First-principles data

V4SiO6 [Pnma] by r2SCAN+U => shear modulus 112 GPa, Young's modulus 279 GPa
Sc2GeC [P63/mmc, hexagonal] by r2SCAN => shear modulus 78 GPa, Young's modulus 190 GPa
NiPtGeSi [Pmn21] by r2SCAN => shear modulus 71 GPa, Young's modulus 186 GPa
Th3NiPt2 [Cmcm, orthorhombic] by r2SCAN => shear modulus 25 GPa, Young's modulus 70 GPa